Compound; Symmetry; Case; Functional; Remark; Result
MoTiC2; P-3m1; -; DFT-PBEsol; -; "ρ 6.662 g/cm³; average nearest-neighbour interatomic distance 2.189 Å; a-axis length 3.010 Å; cell length c 5.334 Å; average of the 6 shortest interatomic distances from the Ti site 2.187 Å"
platinum(IV) selenide; -; 2D sheet, uniaxially strained in-plane by +2.4%, normal to a shortest lattice vector, remaining dimensions unchanged; DFT-PBE; doubtful; effective mass of electrons 0.30 m_e
TeCl2; P42/mnm; -; DFT-HSE06; -; calculated energy gap 1.69 eV
rock-salt NdSe; Fm-3m; -; PET-OMat-S (machine-learned potential); without LO-TO splitting; ω_max(Γ) 177 1/cm
Ta2WPtSi4; Pm; uniaxially strained by +0.75% along [010]; DFT-PBE; -; "a-axis length 4.738 Å; b 4.213 Å; cell length c 6.163 Å; ρ 11.66 g/cm³; average nearest-neighbour interatomic distance 2.503 Å; minimum first-shell distance around W 2.473 Å"
PbMg5S3Se3; Cm; -; MS2; -; effective mass of electrons 0.96 m_e
CoAuSn2; P-3m1; -; DFT-r2SCAN; -; "DOS near EF (about ±0.2 eV) 0.505 states/eV per atom; mean Fermi speed 6.768 10⁵ m/s"
Sn2SiGeO8; Immm; -; DFT (LDA); -; hole effective mass (harmonic mean over directions) 1.380 m_e